Calculated properties

heavily beryllium-doped BAs (F-43m, 2.3×10²¹ dopant atoms/cm³ on 6.25% of the boron sites), periodic array of neutral dopants, at the undoped r2SCAN lattice, no spin-orbit coupling
functional: TASK on r2SCAN geometries
remark: not checked against measurements
band velocity relative to the undoped band's (corrected for the array's band folding, at the Fermi surface): 0.98
spectral weight kept by the unfolded band (at the Fermi surface): 85 %
share of the band on Be (at the Fermi surface): 4.6 %
share of the band on the replaced atom before doping (at the Fermi surface): 2.6 %

Zn2SnO4 (P4122) doped with 1.5×10^21 cm^-3 Ta on Sn sites (12.5% substitution), periodic array of neutral dopants, at the undoped r2SCAN lattice, no spin-orbit coupling
functional: HSE06 on r2SCAN geometries
remark: not checked against measurements
band velocity relative to the undoped band's (corrected for the array's band folding, at the Fermi surface): 0.95
spectral weight kept by the unfolded band (at the Fermi surface): 90 %
share of the band on Ta (at the Fermi surface): 4.1 %
share of the band on the replaced atom before doping (at the Fermi surface): 3.0 %

GaN (P63mc) at a doping level of 1.2×10²¹ cm⁻³ (2.78% substitution of Ga by Hf), periodic array of neutral dopants, at the undoped r2SCAN lattice, no spin-orbit coupling
functional: r2SCAN meta-GGA
remark: not checked against measurements
band velocity relative to the undoped band's (corrected for the array's band folding, at the Fermi surface): 0.99
spectral weight kept by the unfolded band (at the Fermi surface): 97 %
share of the band on Hf (at the Fermi surface): 1.5 %
share of the band on the replaced atom before doping (at the Fermi surface): 1.0 %

heavily sodium-doped ZnSe (F-43m, 1.4×10²¹ dopant atoms/cm³ on 6.25% of the zinc sites), periodic array of neutral dopants, at the undoped r2SCAN lattice, no spin-orbit coupling
functional: r2SCAN meta-GGA
remark: not checked against measurements
band velocity relative to the undoped band's (corrected for the array's band folding, at the Fermi surface): 0.83
spectral weight kept by the unfolded band (at the Fermi surface): 77 %
share of the band on Na (at the Fermi surface): 0.3 %
share of the band on the replaced atom before doping (at the Fermi surface): 1.4 %

2H-MoS2:O (P63/mmc, [O] = 7.7×10²⁰ cm⁻³, 2.08% of S sites), bulk layered crystal, periodic array of neutral dopants, at the undoped r2SCAN+rVV10 lattice, no spin-orbit coupling
functional: TASK on r2SCAN+rVV10 geometries
remark: not checked against measurements
band velocity relative to the undoped band's (corrected for the array's band folding, conduction band, at the level that one electron per dopant would reach): 0.96
spectral weight kept by the unfolded band (conduction band, at the level that one electron per dopant would reach): 87 %
share of the band on O (conduction band, at the level that one electron per dopant would reach): 0.8 %
share of the band on the replaced atom before doping (conduction band, at the level that one electron per dopant would reach): 0.6 %

heavily cadmium-doped AlAs (F-43m, 1.4×10²¹ dopant atoms/cm³ on 6.25% of the aluminum sites), periodic array of neutral dopants, at the undoped r2SCAN lattice, no spin-orbit coupling
functional: TASK on r2SCAN geometries
remark: not checked against measurements; the mass is rough, as the band is strongly mixed
band velocity relative to the undoped band's (corrected for the array's band folding, at the Fermi surface): 0.96

β-Ga2O3 (space group C2/m) doped with 3.2×10²¹ cm⁻³ As (8.33% substitution on the Ga sublattice), periodic array of neutral dopants, site beside 6 O, at the undoped r2SCAN lattice, site symmetry m, no spin-orbit coupling
functional: LAK on r2SCAN geometries
remark: not checked against measurements
band velocity relative to the undoped band's (corrected for the array's band folding, conduction band, at the level that one electron per dopant would reach): 0.94
spectral weight kept by the unfolded band (conduction band, at the level that one electron per dopant would reach): 79 %
share of the band on As (conduction band, at the level that one electron per dopant would reach): 4.4 %
share of the band on the replaced atom before doping (conduction band, at the level that one electron per dopant would reach): 4.0 %

InN (P63mc) with Te on 6.25% of the N sites (2.0×10²¹ cm⁻³), periodic array of neutral dopants, at the undoped r2SCAN lattice, no spin-orbit coupling
functional: r2SCAN meta-GGA
remark: not checked against measurements
band velocity relative to the undoped band's (corrected for the array's band folding, at the Fermi surface): 0.98
spectral weight kept by the unfolded band (at the Fermi surface): 79 %
share of the band on Te (at the Fermi surface): 1.4 %
share of the band on the replaced atom before doping (at the Fermi surface): 3.7 %

GaP (F-43m) with S replacing 3.12% of the P atoms (7.7×10²⁰ cm⁻³), periodic array of neutral dopants, at the undoped r2SCAN lattice, no spin-orbit coupling
functional: TASK on r2SCAN geometries
remark: not checked against measurements
band velocity relative to the undoped band's (corrected for the array's band folding, at the Fermi surface): 0.98
spectral weight kept by the unfolded band (at the Fermi surface): 86 %
share of the band on S (at the Fermi surface): 3.3 %
share of the band on the replaced atom before doping (at the Fermi surface): 1.2 %

heavily tellurium-doped GaP (F-43m, 1.5×10²¹ dopant atoms/cm³ on 6.25% of the phosphorus sites), periodic array of neutral dopants, at the undoped r2SCAN lattice, no spin-orbit coupling
functional: HSE06 on r2SCAN geometries
remark: not checked against measurements
band velocity relative to the undoped band's (corrected for the array's band folding, at the Fermi surface): 1.03
spectral weight kept by the unfolded band (at the Fermi surface): 94 %
share of the band on Te (at the Fermi surface): 3.6 %
share of the band on the replaced atom before doping (at the Fermi surface): 2.4 %

heavily antimony-doped InP (F-43m, 1.2×10²¹ dopant atoms/cm³ on 6.25% of the phosphorus sites), periodic array of neutral dopants, at the undoped r2SCAN+rVV10 lattice, no spin-orbit coupling
functional: r2SCAN meta-GGA
remark: not checked against measurements
band velocity relative to the undoped band's (corrected for the array's band folding, conduction band, at the level that one electron per dopant would reach): 1.01
spectral weight kept by the unfolded band (conduction band, at the level that one electron per dopant would reach): 90 %
share of the band on Sb (conduction band, at the level that one electron per dopant would reach): 1.4 %
share of the band on the replaced atom before doping (conduction band, at the level that one electron per dopant would reach): 2.6 %